CH3CHOH adsorbate on the Ir(111) slab with a pre-existing adlayer of 1.9 Cp rings/nm², 1.61 nm² cell | rev-vdW-DF2 (remark: the layer has a lower arrangement that the search missed) | shortest interfacial C–Ir bond, adsorbate C to surface Ir 2.10 Å | carbon–hydrogen bond length in the adsorbate 1.10 Å | C–C bond length in the adsorbate 1.51 Å | carbon–oxygen bond length in the adsorbate 1.49 Å | oxygen–hydrogen bond length in the adsorbate 0.99 Å
adsorbed CH3 on the mixed Al/Ir-terminated (110) surface of IrAl with a CH3 precoverage of 7.8 per nm², 1.02 nm² cell | rev-vdW-DF2 | shortest interfacial C–Ir bond, adsorbate C to surface Ir 2.15 Å | longest carbon-hydrogen bond length in the adsorbate 1.10 Å